Calculated properties

When the reaction Hf* + en(g) → Hf(en)* (en = ethylenediamine) at a top Hf atom (originally bonded to 4 O and 3 Cl) on chlorinated monoclinic HfO2(-111), with 9.2 Cl per nm² (1.31 nm² cell) is calculated with ωB97M-V//r2SCAN+rVV10 (remark: not checked against measurements; includes the strain of a crowded layer; may include a rearrangement of the surface), the reaction energy of the ligand's uptake is -2.36 eV.

When a Zn atom (bonded to 4 O; 3.12 Å from the defect) at interstitial H (charge -1; as H on metal; nearest metals In at 1.8 Å, Zn at 1.8 Å, In at 3.0 Å, Zn at 3.1 Å and Zn at 3.2 Å) in amorphous In-Ga-Zn oxide (In:Ga:Zn = 2:1:2) is calculated with LAK on r2SCAN geometries (remark: such values missed their lab check; a learned potential made the glass; usually not the lowest form at this charge), the quadrupole coupling C_Q of ⁶⁷Zn is 25.4 MHz.